We ran PBEsol on Ba2FLaO3 [#129] (remark: without LO-TO splitting) and found that its top zone-centre optical mode is 555 1/cm.
We ran rVV10 on BiSAt [P21/m] (+4.5% uniaxial strain along [100], other dimensions held) (remark: without LO-TO splitting) and found that its top zone-centre optical mode is 230 1/cm.
We ran SevenNet-0 (machine-learned potential) on CoIr3Nb2 [#166] (remark: without LO-TO splitting) and found that its top zone-centre optical mode is 298 1/cm.
When Al2N3Sc [#119] (at 2.5 gigapascals) is calculated with PET-OMAD-S (machine-learned potential) (remark: without LO-TO splitting), the top zone-centre optical mode is 747 1/cm.
We ran PET-MAD-S 1.6 (machine-learned potential) on LaMgY [#107] (remark: without LO-TO splitting) and found that its top zone-centre optical mode is 212 1/cm.
When KBeP [P-6m2] is calculated with PBEsol (remark: without LO-TO splitting), the top zone-centre optical mode is 617 1/cm.
We ran r²SCAN on NbPtAl2 [P4/mmm] (+1.5% uniaxial strain along [001], other dimensions held) (remark: without LO-TO splitting) and found that its top zone-centre optical mode is 333 1/cm.
When CdMgSTe [#6] is calculated with HSE06 (remark: without LO-TO splitting), the top zone-centre optical mode is 331 1/cm.